Calculated properties

rev-vdW-DF2 run on C2H5 on Cp-precovered Ru(0001) (1.9 Cp/nm²), lateral cell area: 1.59 nm² (remark: this method missed its lab check on clean surfaces; the clean surface's cell may differ in width) finished: adsorption energy difference from the bare surface (positive if weaker) = 0.24 eV
r2SCAN+rVV10//rev-vdW-DF2 run on Mo((CH3)3CN)2(N(CH3)2)2 adsorbed on Mo(321) precovered with 7.8 O per nm², lateral cell area: 1.67 nm² (remark: the same calculation in rev-vdW-DF2 missed its lab check on clean surfaces; the layer rearranges into a higher form than its reference, and a lower one may exist; it may split as it lands; an adsorbed state may be short-lived) finished: adsorption energy difference from the bare surface (positive if weaker) = 2.06 eV
optB88-vdW//rev-vdW-DF2 run on TaF5 on Al-terminated Al3Ta(110) with 15.1 F atoms per nm² preadsorbed, lateral cell area: 1.4 nm² (remark: the same calculation in rev-vdW-DF2 missed its lab check on clean surfaces; the surface itself rearranges; the layer rearranges into a lower form than its reference; an adsorbed state may be short-lived; the layer has a lower arrangement that the search missed; the search may have missed a lower arrangement of the layer; may include a further rebuilding of the surface; it binds differently on the clean surface) finished: adsorption energy difference from the bare surface (positive if weaker) = 1.91 eV
optB88-vdW//rev-vdW-DF2 run on Ni(CH2CHCH2)Cp adsorbed on Al/Ni-terminated NiAl(110) precovered with 12.8 Al per nm², lateral cell area: 0.94 nm² (remark: the same calculation in rev-vdW-DF2 missed its lab check on clean surfaces; it binds differently on the clean surface) finished: adsorption energy difference from the bare surface (positive if weaker) = -1.41 eV
rev-vdW-DF2 run on adsorbed BH2 on Rh(111) bearing 1.3 preadsorbed 1,1,1,5,5,5-hexafluoroacetylacetonate (hfac) groups per nm², 1.57 nm² cell, hfac: hexafluoroacetylacetonate (remark: this method missed its lab check on clean surfaces; the clean surface's cell may differ in width) finished: adsorption energy difference from the bare surface (positive if weaker) = 0.01 eV
RPBE//rev-vdW-DF2 run on CH2CH2I(ad) on an Ir(111) slab preloaded with 3.1 acac ligands per nm², 1.61 nm² cell, acac: acetylacetonate (remark: the same calculation in rev-vdW-DF2 missed its lab check on clean surfaces; the layer rearranges into a higher form than its reference, and a lower one may exist; an adsorbed state may be short-lived; the layer has a lower arrangement that the search missed; the search may have missed a lower arrangement of the layer; the clean surface's cell may differ in width) finished: adsorption energy difference from the bare surface (positive if weaker) = 1.28 eV
optB88-vdW//rev-vdW-DF2 run on SiH3CH3 adsorbed on Si-terminated NbSi2(10-12) with 13.7 × 10¹⁴ atoms/cm² of predeposited Si, lateral cell area: 1.53 nm² (remark: the same calculation in rev-vdW-DF2 missed its lab check on clean surfaces; the layer has a lower arrangement that the search missed; it binds differently on the clean surface) finished: adsorption energy difference from the bare surface (positive if weaker) = 0.25 eV
r2SCAN+rVV10//rev-vdW-DF2 run on MoH2Cp2 adsorbed on Si-terminated tetragonal MoSi2(112) precovered with 4.8 I per nm², lateral cell area: 1.65 nm² (remark: the same calculation in rev-vdW-DF2 missed its lab check on clean surfaces; the surface itself rearranges; the layer rearranges into a higher form than its reference, and a lower one may exist; an adsorbed state may be short-lived) finished: adsorption energy difference from the bare surface (positive if weaker) = 0.36 eV